We ran r²SCAN on Sc4AgAu3 (space group #166) (remark: metallic, and in good metals electrons carry most of the heat) and found that its Pugh ratio (K/G) is 2.72, its longitudinal sound velocity is 4.15 km/s, its shear wave velocity is 2.06 km/s, its Debye-averaged speed of sound is 2.32 km/s, its Debye temperature θ_D is 256 K and its minimal lattice thermal conductivity (k_min) is 0.64 W/(m K).